## KYBeF₆ (P2₁/m)
r2SCAN, from the elastic constants results
longitudinal sound velocity vl (polycrystalline average): 5.01 km s⁻¹
vt (polycrystal): 2.76 km s⁻¹
elastic Debye temperature: 383 K

## CaTi₂SnO₆ (Amm2)
r2SCANh results
average volume per atom: 13 Å³/atom